Calculated properties

According to DFT-LDA, Y3Cu2PdIn3 in P-62m (remark: doubtful) has an energy of mixing ΔE_mix (reference states: YCuIn and YPdIn, both in space group P-62m) of 16.32 meV per atom.